{"formula": "Ca3SbBO3", "sg": "P63/mmc", "case": "(11-28) surface", "xc": "r²SCAN+rVV10", "valence band maximum below the vacuum level [eV]": 3.71}
{"formula": "AgZn2InTe4", "sg": "I-42m", "case": "(102) facet", "xc": "DFT-r2SCAN", "valence band maximum below the vacuum level [eV]": 5.35}